Computed values

L12 NbRu3 in Pm-3m, Ta substituting for Nb, 1 in 8 | DFT-r2SCAN | substitution energy: -0.21 eV
orthorhombic Mo₅RuPtAl in Pmm2, no. 25, Ag substituting for Pt, 1 of 4 replaced | WC (remark: doubtful: it includes the strain energy of another functional's geometry) | substitution energy: 2.07 eV